Simulation summary

Formula & Space group & Theory & Heyd–Scuseria–Ernzerhof (HSE06) energy gap E_g [eV] \\
\hline
RbCoO2 & Pna2_1 & HSE06 & 3.15 \\
AgCo3CrSe5 & R3m & HSE06 & 1.21 \\
FePtO4 & Cmmm & HSE06 & 0.00 \\
Rb2NiMn2O6 & C2/m & HSE06 & 3.01 \\